Calculated properties

Task: estimate the r²SCAN result for CoPd2 (Immm) (remark: without LO-TO splitting).
Answer: highest phonon wavenumber at q = 0 (without LO–TO splitting) 219 cm-1

Task: estimate the PET-MAD-S 1.6 (machine-learned potential) result for ScZr4N5 (I4/m, #87) (remark: without LO-TO splitting).
Answer: highest phonon wavenumber at q = 0 (without LO–TO splitting) 492 cm-1